DFT results

PBEsol predicts that Si: silicon with 2 C and 1 Ni added, and 1 Si removed, structure 03fc64 has an energy from the start of 0.72 eV.